Q: What does v2-sregTM give for a (100)-oriented tetragonal BaGa surface [I4/mmm, #139] (film thickness 11.0 Å) (remark: doubtful)?
A: The DOS near E_F (about ±0.2 eV) is 0.982 states/eV per atom.

Task: estimate the DFT (PBEsol) result for the (100) surface of Sc2FeAl4Ge2 [I4/mmm] (8.0 Å film).
Answer: DOS near E_F (about ±0.2 eV) 0.576 states/eV per atom, electron spin polarization in an energy window around E_F 10.77 % and maximum local spin moment 0.911 μ_B

Q: What does HSE12s give for a (10-10)-oriented hexagonal Ti3In3Al2 surface [P-62m, #189] (film thickness 19.2 Å)?
A: The DOS near E_F (about ±0.2 eV) is 0.388 states/eV per atom.

Task: estimate the DFT (PBEsol) result for the (11-20) surface of La2Pt3NiIn2 [P3m1] (6.9 Å film).
Answer: DOS near E_F (about ±0.2 eV) 0.646 states/eV per atom

Q: What does hybrid DFT (HSE06) give for Ti2RuNi2Al5 [P4/mmm]?
A: The DOS near E_F (about ±0.2 eV) is 0.401 states/eV per atom.

Q: What does hybrid DFT (HSE06) give for a (11-20)-oriented rhombohedral BaNi2Si surface [R-3m, #166] (film thickness 12.0 Å)?
A: The DOS near E_F (about ±0.2 eV) is 0.469 states/eV per atom.

Task: estimate the r2SCAN+SOC result for a (11-20)-oriented WC-type HfS surface (film thickness 11.7 Å).
Answer: DOS near E_F (about ±0.2 eV) 0.545 states/eV per atom

Q: What does MS-B86bl give for rhombohedral Ta3C2 [R-3c, #167]?
A: The DOS near E_F (about ±0.2 eV) is 0.467 states/eV per atom.

Task: estimate the DFT (PBEsol) result for orthorhombic TaCo2B4 [Immm, #71].
Answer: DOS near E_F (about ±0.2 eV) 0.284 states/eV per atom

Task: estimate the optB86b-vdW+SOC result for a (100) film of MnAl (about 8 Å thick (on the ordered crystal's own axes), with In for the outermost Al).
Answer: DOS near E_F (about ±0.2 eV) 0.757 states/eV per atom, maximum local spin moment 2.378 μ_B and maximum absolute local orbital moment 0.021 μ_B

Task: estimate the DFT (PBEsol) result for a (110)-oriented cubic NbNiSn surface [F-43m, #216] (film thickness 6.3 Å).
Answer: DOS near E_F (about ±0.2 eV) 0.614 states/eV per atom

Task: estimate the DFT (r2SCAN) result for a (110)-oriented tetragonal Ni3Ga2Al surface [P4/mmm, #123] (film thickness 8.1 Å).
Answer: DOS near E_F (about ±0.2 eV) 0.493 states/eV per atom

Q: What does MVS give for a (11-20)-oriented rhombohedral Mg4PtSi2 surface [R-3m, #166] (film thickness 6.6 Å)?
A: The DOS near E_F (about ±0.2 eV) is 0.363 states/eV per atom.

Q: What does DFT (LDA) give for a (11-20)-oriented hexagonal BaGeAs surface [P-6m2, #187] (film thickness 4.6 Å)?
A: The DOS near E_F (about ±0.2 eV) is 0.465 states/eV per atom.

Q: What does r2SCAN+rVV10 give for a (11-20)-oriented rhombohedral PtNi2Si3 surface [R3m, #160] (film thickness 3.7 Å)?
A: The DOS near E_F (about ±0.2 eV) is 0.628 states/eV per atom.

Task: estimate the DFT (PBEsol) result for Ti3Te4 [C2/m].
Answer: DOS near E_F (about ±0.2 eV) 0.829 states/eV per atom

Task: estimate the hybrid DFT (HSE06) result for a (11-20)-oriented trigonal InSnBi surface [P3m1, #156] (film thickness 8.5 Å) (remark: doubtful).
Answer: DOS near E_F (about ±0.2 eV) 0.426 states/eV per atom

Task: estimate the DFT (PBEsol) result for a (101)-oriented film of TaCu5 (~10 Å slab cut parallel to {301} of the tetragonal parent structure, with Pt occupying the outermost Cu sites).
Answer: DOS near E_F (about ±0.2 eV) 0.495 states/eV per atom

Q: What does hybrid DFT (HSE06) give for a (101)-oriented tetragonal MoCo3Al2 surface [P4/mmm, #123] (film thickness 10.5 Å)?
A: The DOS near E_F (about ±0.2 eV) is 0.259 states/eV per atom.

Q: What does rVV10 give for the (11-20) surface of Mg2B [P-3m1] (9.4 Å film)?
A: The DOS near E_F (about ±0.2 eV) is 0.422 states/eV per atom.

Task: estimate the hybrid DFT (HSE06) result for a (110)-oriented cubic MnCoPtGa surface [F-43m, #216] (film thickness 8.4 Å).
Answer: DOS near E_F (about ±0.2 eV) 0.282 states/eV per atom, electron spin polarization in an energy window around E_F -9.52 % and maximum local spin moment 4.291 μ_B

Q: What does DFT (r2SCAN) give for trigonal Nb3MoAl2C2 [P3m1, #156]?
A: The DOS near E_F (about ±0.2 eV) is 0.373 states/eV per atom.

Task: estimate the r2SCAN+SOC result for a (110)-oriented monoclinic Sc3Te2Se2 surface [C2/m, #12] (film thickness 11.1 Å).
Answer: DOS near E_F (about ±0.2 eV) 0.304 states/eV per atom

Task: estimate the BEEF-vdW result for a (110)-oriented film of Sc2CuS (thickness ≈ 10 Å, indices referred to the ordered cell).
Answer: DOS near E_F (about ±0.2 eV) 0.792 states/eV per atom